DFT results

Q: What does HSE06 + one-dimensional multiphonon theory give for Zn_{C} in C (Fd-3m) (net magnetization 3 μB (q = +1), 2 μB (q = 0)) (remark: the spin is unsure; other routes probably dominate; such values missed their lab check badly, and real capture can be far faster)?
A: The hole capture cross section by direct multiphonon emission at 300 K for the defect in charge state 0 is 1.1e-19 cm², the hole capture cross section by direct multiphonon emission at 150 K for the defect in charge state 0 is 9.2e-20 cm², the hole capture cross section by direct multiphonon emission at 450 K for the defect in charge state 0 is 2e-19 cm², the Cp (300 K, direct multiphonon capture, defect charge q = 0 before capture) is 1.6e-12 cm³/s and the local Arrhenius activation energy of the cross-section for capturing a hole at charge 0, near 300 K is 0.03 eV.

Q: What does dielectric-dependent r²SCAN hybrid on r²SCAN geometries give for the Ga vacancy at the Ga core of the vacancy-type Frank partial dislocation in GaAs (F-43m) (partial with b = 1/3⟨111⟩ bounding a (111) stacking fault, ξ ∥ ⟨110⟩, lowest-energy core of those found, 1 defect per 16.0 Å of line length) (remark: the same calculation in r2SCAN missed its lab check in Si; includes the potential of a charged line, which depends on the cell; may include the metastable core's own relaxation)?
A: The binding energy to the dislocation (positive = attractive) for a mid-gap Fermi level, charge state -1 at the core and -2 in the bulk is 2.85 eV.

Task: estimate the HSE06 at r²SCAN's lattice result for Ga on Al's site next to interstitial H in θ-Al2O3 (C2/m) (charge -1, C1 symmetry, local vibrational mode: the highest of 3, an asymmetric Al-H-Al stretch).
Answer: harmonic frequency ω 2039 cm^-1

Q: What does DFT (r2SCAN) give for Re migration by the vacancy mechanism in ZrSi2 (Cmcm) (on Zr's site, paired with a vacancy of Zr, axes c < a < b, rich limits set by the pure elements or spontaneous vacancies, ignoring other compounds) (remark: this method missed its lab check; an upper bound; diffusion in real samples may be far faster)?
A: The Zr-rich activation energy for diffusion via equilibrium vacancies is 6.78 eV and the Si-rich activation energy for diffusion via equilibrium vacancies is 5.20 eV.

Q: What does hybrid DFT (HSE06) give for Ru_{Al} in wurtzite AlN (charge +2, spin 1/2, about Cs symmetry, nucleus: Ru with 4 N at 1.86 to 1.96 Å, part of the defect and with the most spin)?
A: The local spin population from Voronoi analysis is 0.687 electrons, the Ns↑ − Ns↓ in the atom's PAW sphere is 0.003 electrons, the integrated p spin density inside the atomic PAW sphere is -0.005 electrons, the d-orbital spin population in the atom's PAW sphere is 0.672 electrons and the f-orbital spin population in the atom's PAW sphere is -0.001 electrons.

Q: What does hybrid DFT (HSE06) give for F on O's site next to P on Si's site in Si2N2O (Cmc21) (in its lowest form at each charge) (remark: not checked against measurements)?
A: The relaxation volume at charge +1, Fermi level at the top of the valence band is 3.1 Å3 and the relaxation volume for q = +1, EF at the CBM is 12.4 Å3.

Q: What does optB86b-vdW on r²SCAN geometries give for Sbᵢ in Ni₂Si (Pnma) (remark: not checked against measurements; it pushes an atom of Si off its site)?
A: The solution energy of Sb relative to bulk Sb is 5.35 eV.

Task: estimate the DFT (r2SCAN) result for Pt_{Nb} in Nb₂N (P-31m).
Answer: partial charge on platinum from Bader analysis -0.98 e, Pt magnetic moment 0 μ_B, V_rel 1.6 Å3, nearest Pt–N separation 2.32 Å and nearest Pt–Nb separation 2.67 Å

Q: What does r²SCAN+rVV10 give for a surface Cu atom (bonded to 8 Cu, and to C and Mo of the adsorbate; 0.1 Å above the adsorbate-free surface's top heavy atom; one of 4 alike) beside reacted Mo(CO)6 (split into C5MoO5 (on Cu) and CO (on Cu)) on bare Cu(100) slab (adsorbed at an areal density of 0.99/nm²) (remark: other products may be lower)?
A: The smallest bond length d(Cu–Cu) is 2.50 Å, the Cu-Cu bond length (max) is 2.57 Å, the length of the Cu-C bond to the adsorbed species is 2.26 Å and the length of the Cu-Mo bond to the adsorbed species is 2.71 Å.

Task: estimate the r²SCAN ΔSCF result for an In atom (neighbours O at 2.14, 2.15, 2.16, 2.20, 2.45 and 2.51 Å; nearest metal In at 3.17 Å; 2.19 Å from the defect) at an O vacancy (charge +2; the missing O was bonded to 2 In, 1 Ga and 1 Zn; nearest metals Ga at 2.0 Å, In at 2.1 Å, Zn at 2.2 Å, In at 2.2 Å and In at 3.4 Å) in amorphous In-Ga-Zn oxide (In:Ga:Zn = 3:2:1) (remark: not checked against measurements; a learned potential made the glass; without the cell's charged background, about 0.2 eV higher per unit of positive charge).
Answer: ΔBE(In 3d) relative to the In mean in the defect-free film 0.35 eV

Q: What does DFT-PBEsol give for the band of the N-C stretch of CH3 bonded to N (mixed with the N-C stretch of CH2 bonded to C and N; one mode per cell) at the reacting site before the step O-H* + (O)2Hf(NEtMe)2* → (O)3Hf(NEtMe)* + HNEtMe (earlier: Hf(NEtMe)4 binds at O-H and loses NEtMe as HNEtMe, then the grafted group loses NEtMe as HNEtMe to another O-H) on a-SiO₂ with 4.1 surface OH sites per nm² (1.5 nm² supercell) (remark: not checked against measurements; one small patch, and a learned potential made the glass; rough, from few k-points)?
A: The in-plane infrared intensity Ix + Iy per cell is 31 km/mol.

Task: estimate the TASK result for an extra carbon atom in an interstitial position near the Al₂O₃/SiC(0001) boundary (4H polytype) (1.7 Å into the 4H-SiC from interface 2, the C face, (000-1), of 4H-SiC against Al2O3, bonded to 2 C at charge +2, bonded to 2 C + 1 Si at charge -2) (remark: one site in one model; includes a wider rearrangement of the stack; the defect moves or rebonds away from this site; not converged with the cell's size; the same calculation in HSE06 missed its lab check).
Answer: defect effective U parameter centered on charge state +1 0.05 eV, defect effective U parameter centered on charge state 0 0.30 eV and defect effective U parameter centered on charge state -1 0.90 eV

Q: What does HISS give for Pd_{Zr} in monoclinic ZrO₂ (P2₁/c) (M_tot = 2 μ_B at q = +2, M_tot = 1 μ_B at q = +1, metastable state at q = +2) (remark: the same atoms are lower as another defect; the host also self-traps holes; such values missed their lab check)?
A: The optical ionization energy (vertical) for hole detrapping from charge +2 is 2.18 eV.

Q: What does PW6B95-D3(BJ)//ωB97X-D3(BJ) give for the reactant complex of the gas-phase oxidative addition Rh(Me-amd)(CO) + PH₃ → RhH(Me-amd)(PH₂)(CO) (singlet; Me-amd: N,N'-dimethylacetamidinate) (remark: not checked against measurements)?
A: The ΔH(298 K) relative to separated reactants is -171.5 kJ mol⁻¹.

Task: estimate the HISS result for a near-interface hydrogen interstitial in a-Al₂O₃/ML-WSe₂ (0.4 Å into the monolayer WSe2 from interface 2, bonded to 1 O at charge +1, bonded to 2 Al at charge -1, Fermi level at the VBM of monolayer WSe2, against H2 molecules) (remark: one site in one model; its depth differs with its charge; not checked against measurements).
Answer: formation energy of the +1 charge state -0.70 eV and formation energy of the -1 charge state 2.18 eV

Q: What does RPBE on r²SCAN+rVV10 geometries give for one Nb atom on free-standing monolayer 1H-MoSe2 with O in place of one Se of the upper face (remark: not checked against measurements; a trap on the path costs more to leave; from below, a trap on the path costs more to leave; the highest hop lies on one face, not in the crossing; assumes that the spin changes freely)?
A: The energy barrier for penetration through the sheet from above, measured from the landing site is 0.85 eV and the Eb(bottom→top) through the sheet, referenced to the landing site is 0.28 eV.

Q: What does rev-vdW-DF2 give for Si/Ti-terminated TiSi(210) with one Ti atom 3.1 Å below the surface replaced by Pd (unit-cell axes b < c < a)?
A: The vertical offset of Pd above the highest atoms of the clean substrate is -2.94 Å, the Pd displacement from the ideal lattice site is 0.23 Å, the Pd–Si NN distance is 2.52 Å, the Pd–Ti NN distance is 2.89 Å, the net charge on palladium (Bader partitioning) is -0.58 e and the Δr_max (host atoms) is 0.16 Å.

Task: estimate the one-shot HSE06 on r²SCAN+rVV10 orbitals and geometries result for a vacuum-separated HfO₂ (101) slab containing 4 cation planes and constructed from the non-centrosymmetric orthorhombic structure (space group Pca2_1) (c as polar axis, F⁻ bound to the positive polar surface and F on O sites of the negative one, areal density 1 per 36 Å² each) (remark: not checked against measurements; the bare film is only metastable).
Answer: total-energy change from the pristine slab per charge pair introduced at the surfaces, with HF as reactant and H₂O as product (negative = exothermic) -3.628 eV and shift in bulk-based ionization potential from the bare-slab value (averaged over both surfaces) 1.14 eV

Q: What does DD-RSH-CAM give for Mn_{Cd} in hawleyite (CdS)?
A: The shortest Mn–S bond length, q = 0 is 2.49 Å and the magnitude of the Mn displacement from its lattice site for defect charge 0 is 0.02 Å.

Q: What does HISS give for H at an interstitial site in amorphous In-Mg oxide (In:Mg = 5:1 at. ratio) (S5 (145-atom structural model)) (remark: a learned potential made the glass; the activation energy is too high, to judge by measurements on In-Ga-Zn oxides)?
A: The long-range migration barrier from the lowest-energy site, charge state +1 is 1.14 eV.

Q: What does PBE0-D3(BJ)/SMD//B3LYP-D4 give for hydrolytic cleavage of the titanium–oxygen bond of the TiO₂ model compound TiF₃-OTi(OH)₃ by H₃O⁺ in aqueous acid (3 additional explicit water molecules, 1 M etchant, hydrolysis) (remark: this method missed its lab check; the metal has fewer neighbors than in many solids, so may react far more easily than its film; the metal may hold too few waters; ωB97M-V's barriers on metals are below measured ones; forms with a further bridge, which can be much lower, were left out)?
A: The ΔG‡(25 °C, largest rise from reactants or any earlier minimum) is 51.9 kJ mol⁻¹ and the common logarithm of the transition-state theory (TST) rate per bond per second in 1 molar etchant at 25 °C is 3.7.

Task: estimate the rev-vdW-DF2//r²SCAN+rVV10 result for the reaction W(CO)5* → W(CO)5(g) at the added W atom (originally bonded to 4 W) on W(110) with one atom added on the surface (surface unit cell of 1.77 nm²) (remark: not checked against measurements; a state may be metastable).
Answer: ΔE_des of the etch product 5.98 eV

Q: What does harmonic transition-state theory on RPBE//rev-vdW-DF2 give for the reaction Ni(CH2CHCH2)(Cp)* → Ni(CH2CHCH)(Cp)* + H* on Al/Ni-terminated NiAl(110) precovered with 2.1 CH3CH(CH2)CH3 per nm² (0.94 nm² surface supercell) (remark: may be too fast, as any rise to the separated fragments isn't counted; the reactant is unbound in this method, so this means little)?
A: The decadic logarithm of the forward rate coefficient in s⁻¹ at 200 °C is -1.9, the decadic logarithm of the forward rate coefficient in s⁻¹ at 300 °C is 0.6 and the decadic logarithm of the forward rate coefficient in s⁻¹ at 400 °C is 2.3.

Task: estimate the r²SCAN ΔSCF on r²SCAN+rVV10 geometries result for an O atom (in a molecule with no bond to the surface; bonded to H and C; accepting an H bond from N, donating an H bond to N) of intact adsorbed acetic acid on amorphous Si₃N₄ bearing 4.3 NH₂ groups and 4.3 NH groups per square nanometer (adsorbed at an areal density of 0.86/nm²) (remark: not checked against measurements; one small patch, and a learned potential made the glass; the surface is metastable, as it has a lower form).
Answer: O 1s core-level shift with respect to the O atom bound to H and C in gaseous AcOH -3.23 eV, initial-state O 1s binding-energy shift referenced to O with H and C neighbors in gas-phase AcOH -1.40 eV and final-state (core-hole screening) contribution to ΔEB(O 1s), ref. O bonded to H and C in gaseous AcOH -1.83 eV

Task: estimate the LAK on r²SCAN geometries result for a Ga atom (bonded to 4 O; 3.68 Å from the defect) at an O vacancy holding one H (charge +1; as H on metal; the missing O was bonded to 1 Ga and 2 Zn; nearest metals Zn at 1.8 Å, Ga at 1.8 Å, Ga at 2.8 Å, Zn at 2.9 Å and Zn at 3.4 Å) in amorphous In-Ga-Zn oxide (In:Ga:Zn = 1:3:6) (remark: such values missed their lab check; a learned potential made the glass).
Answer: quadrupole interaction constant C_Q of the ⁷¹Ga nucleus 16.7 MHz

Q: What does RPBE//rev-vdW-DF2 give for the reaction RuCl2(CO)3* → RuCl2(CO)2* + CO* on Al/Ru-terminated RuAl(110) (remark: this method puts whole depositions too far uphill)?
A: The reaction energy for separately adsorbed reactants and products is -0.75 eV.

Task: estimate the RPBE//rev-vdW-DF2 result for the reaction Ir(cod)(Cp)* → Ir(Cp)* + cod* on Ir(211) precovered with 7.7 O per nm² (1.82 nm² cell, cod: 1,5-cyclooctadiene) (remark: any barrier to entering the layer is left out).
Answer: TS energy vs. gas-phase reactant 1.74 eV

Task: estimate the harmonic transition-state theory on r²SCAN+rVV10//rev-vdW-DF2 result for the reaction Co(EtCp)* → Co* + (EtCp)* on Co/Si-terminated CoSi2(110) (remark: the same calculation in rev-vdW-DF2 missed its lab check on barriers).
Answer: decadic logarithm of the forward rate coefficient in s⁻¹ at 200 °C 8.4, decadic logarithm of the forward rate coefficient in s⁻¹ at 300 °C 9.2, decadic logarithm of the forward rate coefficient in s⁻¹ at 400 °C 9.8 and log10 kb (s⁻¹ per site, unit coverages) at 300 °C 6.0

Q: What does HSE06 on r²SCAN geometries give for an O atom (bonded to 4 In; 3.49 Å from the defect) at an O vacancy holding two H (charge 0; as two H on metals; the missing O was bonded to 4 In; nearest metals In at 2.1 Å, In at 2.2 Å, In at 2.4 Å, In at 2.9 Å and In at 3.9 Å) in amorphous In2O3 (remark: such values missed their lab check; a learned potential made the glass)?
A: The ¹⁷O quadrupole coupling constant (C_Q) is 2.81 MHz.

Task: estimate the harmonic transition-state theory on RPBE//rev-vdW-DF2 result for the reaction ZrCp2Cl2* + AlH3* → ZrCp2Cl* + AlH3Cl* on Al-terminated D023-ZrAl3(110).
Answer: log10 k_fwd (s⁻¹ per site, unit coverages) at 200 °C 0.3, log10 k_fwd (s⁻¹ per site, unit coverages) at 300 °C 2.2, log10 k_fwd (s⁻¹ per site, unit coverages) at 400 °C 3.6 and log10 kb (s⁻¹ per site, unit coverages) at 300 °C 3.2

Task: estimate the HSE06 on r²SCAN+rVV10 geometries result for antipolar o-HfO₂ (Pbca) with 6.25% of cation sites occupied by Si and 6.25% by Ce (fully relaxed, single Hf₂₈Si₂Ce₂O₆₄ SQS) (remark: not checked against measurements).
Answer: energy relative to the polar o-phase (Pca2_1) 24.0 meV per formula unit

Q: What does DD-RSH-CAM give for Nb_{Ca} in CaF₂ (Fm-3m)?
A: The full width at half maximum of the emission band at 300 K for hole capture at charge +1 is 0.92 eV.